DFT results

We ran HISS on an As dangling bond (backed by two Ga and one As) near the interface of Al2O3 on As-terminated GaAs(001) (1.2 Å into the GaAs from interface 1, the upper As-terminated (001) face of GaAs against Al2O3, total charge 0, reaction: among the atoms of As• + HCl, a step that breaks Cl-H and forms As-H) (remark: one path at one site in one model; a more direct path may be much lower; not checked against measurements) and found that its energy of the transition state relative to the neutral passivated site alone and a free H atom is -1.04 eV.